DFT results

Co2AlSi2 (P-3m1, no. 164) / vdW-DF2 / density of states within about 0.2 eV of the Fermi level 0.292 states/eV per atom
Zr3NbCN3 (Amm2, no. 38) / DFT-r2SCAN / elastic Debye temperature 690.9 K
MgMn3SeTe3 (Amm2, no. 38) / GAM (remark: not the ground state) / net magnetic moment 1.9 μB per atom
thallous arsenate (P-43n, no. 218) / SevenNet-0 (machine-learned potential) / volume 22 Å³ per atom
AuCrTe2 (Cm, no. 8), using the AgCrTe2 cell parameters / DFT-r2SCAN / mean distance to the nearest neighbour 2.710 Å / mean distance from the Au site to its 5 nearest neighbours 2.902 Å
LiAlSiGeO6 (P2, no. 3), under biaxial strain of -0.5% in the (010) plane / G0W0+BSE / binding energy of the lowest direct exciton 1.275 eV / energy of the lowest bright exciton 6.898 eV / refractive index at 589 nm with excitons 1.543
ScMnSi (Pnma), on the lattice of ScMnGe / PBEsol+DMFT / theoretical band gap 0.0 eV
C6H4S4 (P-1, no. 2), pressurized to 1.5 GPa / SCAN (remark: doubtful) / mean electron effective mass 2.39 electron masses